Simulation summary

Formula & Space group & Case & Functional & Remark & Result \\
\hline
bixbyite In₂O₃ & - & silicon-titanium pair (Si_In–Ti_In), charge +2, C1 symmetry, atom: the defect's Si, with 4 O as neighbours & DFT (r2SCAN) & - & single-atom (Einstein) wavenumber (stiffest axis, with all other atoms held) 583 cm-1; single-atom (Einstein) wavenumber (middle axis, with all other atoms held) 564 cm-1; single-atom (Einstein) wavenumber (softest axis, with all other atoms held) 527 cm-1 \\
zinc-blende InP & - & oxygen-phosphorus pair (O_P–P_In), charge +3, C3v symmetry, atom: the defect's O, with 1 P as neighbours & DFT (r2SCAN) & - & single-atom (Einstein) wavenumber (stiffest axis, with all other atoms held) 877 cm-1; single-atom (Einstein) wavenumber (middle axis, with all other atoms held) 224 cm-1; single-atom (Einstein) wavenumber (softest axis, with all other atoms held) 224 cm-1 \\
HfO2 & Pca21 & Sr on Hf's site next to interstitial H, charge -3, C1 symmetry, atom: the defect's H, with 2 Hf, 4 O and 1 Sr as neighbours & DFT (r2SCAN) & - & single-atom (Einstein) wavenumber (stiffest axis, with all other atoms held) 1473 cm-1; single-atom (Einstein) wavenumber (middle axis, with all other atoms held) 1271 cm-1; single-atom (Einstein) wavenumber (softest axis, with all other atoms held) 1117 cm-1 \\
cubic Y2O3 & Ia-3 & Al on Y's site next to a vacancy of O, charge 0, C1 symmetry, atom: the defect's Al, with 3 O as neighbours & DFT (r2SCAN) & - & single-atom (Einstein) wavenumber (stiffest axis, with all other atoms held) 396 cm-1; single-atom (Einstein) wavenumber (middle axis, with all other atoms held) 380 cm-1; single-atom (Einstein) wavenumber (softest axis, with all other atoms held) 293 cm-1 \\
BN & F-43m & C on N's site next to Mg on B's site, charge -1, C3v symmetry, atom: the defect's C, with 3 B and 1 Mg as neighbours & PBEsol at r2SCAN's lattice & - & single-atom (Einstein) wavenumber (stiffest axis, with all other atoms held) 990 cm-1 \\
diamond cubic Si & - & sulfur at a substitutional site, charge +2, Td symmetry, atom: the defect's S, with 4 Si as neighbours & PBEsol at r2SCAN's lattice & - & single-atom (Einstein) wavenumber (stiffest axis, with all other atoms held, 64-site cell, one k-point) 237 cm-1 \\
wurtzite GaN & P63mc & As on N's site next to F on N's site, charge +2, Cs symmetry, atom: the defect's F, with 4 Ga as neighbours & RPBE at r2SCAN's lattice & - & single-atom (Einstein) wavenumber (stiffest axis, with all other atoms held, 72-site cell, one k-point) 275 cm-1 \\
wurtzite AlN & - & germanium-hydrogen pair (Ge_Al–Hᵢ), charge 0, Cs symmetry, atom: the defect's H, with 1 Ge and 2 Al as neighbours & DFT (r2SCAN) & - & single-atom (Einstein) wavenumber (stiffest axis, with all other atoms held) 1710 cm-1; single-atom (Einstein) wavenumber (middle axis, with all other atoms held) 1592 cm-1; single-atom (Einstein) wavenumber (softest axis, with all other atoms held) 1346 cm-1 \\
4H-SiC & P63mc & Ga on Si's site next to P on C's site, 4H polytype, charge 0, Cs symmetry, atom: the defect's P, with 3 Si and 1 Ga as neighbours & DFT (r2SCAN) & - & single-atom (Einstein) wavenumber (stiffest axis, with all other atoms held) 496 cm-1; single-atom (Einstein) wavenumber (middle axis, with all other atoms held) 490 cm-1; single-atom (Einstein) wavenumber (softest axis, with all other atoms held) 467 cm-1 \\
C & Fd-3m & N on C's site next to N on C's site, charge 0, D3d symmetry, atom: one of the defect's two N, with 3 C as neighbours & RPBE at r2SCAN's lattice & - & single-atom (Einstein) wavenumber (stiffest axis, with all other atoms held) 1003 cm-1 \\
theta-Al2O3 & C2/m & Si on Al's site next to Si on Al's site, charge 0, Cs symmetry, atom: the other of the defect's two Si, with 4 O and 1 Si as neighbours & HSE06 at r2SCAN's lattice & - & single-atom (Einstein) wavenumber (stiffest axis, with all other atoms held) 562 cm-1 \\
sinoite (Si₂N₂O) & - & boron-nitrogen pair (B_Si–N_O), charge +2, C1 symmetry, atom: the defect's B, with 3 N as neighbours & DFT (r2SCAN) & the ground state's spin is unsure & single-atom (Einstein) wavenumber (stiffest axis, with all other atoms held) 1206 cm-1; single-atom (Einstein) wavenumber (middle axis, with all other atoms held) 913 cm-1; single-atom (Einstein) wavenumber (softest axis, with all other atoms held) 595 cm-1 \\
cubic Sc₂O₃ & - & fluorine-hydrogen pair (F_O–Hᵢ), charge 0, C1 symmetry, atom: the defect's H, with 4 Sc and 6 O as neighbours & DFT (r2SCAN) & - & single-atom (Einstein) wavenumber (stiffest axis, with all other atoms held) 1386 cm-1; single-atom (Einstein) wavenumber (middle axis, with all other atoms held) 1232 cm-1; single-atom (Einstein) wavenumber (softest axis, with all other atoms held) 885 cm-1 \\